First-principles data

According to HISS, the (100) surface of BaLaAu4 (space group I-4m2) (6.3 Å film) (remark: doubtful) has a density of states within about 0.2 eV of the Fermi level of 0.452 states/eV per atom.

At the MS1 level, Pd<sub>4</sub>Ni (space group I4/mmm) shows a density of states within about 0.2 eV of the Fermi level of 1.033 states/eV per atom, a spin polarisation near the Fermi level of -50.40 % and a largest spin moment on one atom of 1.162 μB.

At the HSE06 level, a (100) film of ScGeTe (about 10 Å thick (on the ordered crystal's own axes), with S for the outermost Te) shows a density of states within about 0.2 eV of the Fermi level of 0.229 states/eV per atom.

According to PBEsol, NbMoN<sub>2</sub> (11-20) (space group P6<sub>3</sub>/mmc) (thickness t = 7.2 Å) has a density of states within about 0.2 eV of the Fermi level of 0.616 states/eV per atom.

According to PBEsol, Mg<sub>7</sub>In<sub>2</sub> (0001) (space group P-31m) (thickness t = 7.8 Å) has a density of states within about 0.2 eV of the Fermi level of 0.539 states/eV per atom.

At the MS0 level, the (110) surface of Au8Ag (space group I4/mmm) (18.3 Å film) (remark: doubtful) shows a density of states within about 0.2 eV of the Fermi level of 0.255 states/eV per atom.

At the HSE06 level, SrLaNiO<sub>4</sub> (100) (space group I4mm) (thickness t = 5.7 Å) shows a density of states within about 0.2 eV of the Fermi level of 0.034 states/eV per atom, a spin polarisation near the Fermi level of 99.99 % and a largest spin moment on one atom of 1.478 μB.

At the r2SCAN level, a (100) film of TiCo2Al (about 9 Å thick (on the ordered crystal's own axes)) (remark: doubtful: the cells may be in different spin or electronic states, so their differences needn't come from the stated change) shows a density of states within about 0.2 eV of the Fermi level of 0.935 states/eV per atom.

According to HSE06, Mg<sub>2</sub>Ga (10-10) (space group P-62m) (thickness t = 13.4 Å) has a density of states within about 0.2 eV of the Fermi level of 0.238 states/eV per atom.

According to r²SCAN+rVV10, TiNiGe<sub>2</sub> (space group P4/nmm) has a density of states within about 0.2 eV of the Fermi level of 0.724 states/eV per atom.

At the LDA level, a (100) slab of Ag<sub>2</sub>Sn (film thickness ~7 Å) shows a density of states within about 0.2 eV of the Fermi level of 0.380 states/eV per atom.

At the HSE12 level, Ta<sub>2</sub>Nb<sub>2</sub>CN<sub>3</sub> (11-20) (space group P-3m1) (thickness t = 7.7 Å) shows a density of states within about 0.2 eV of the Fermi level of 0.296 states/eV per atom.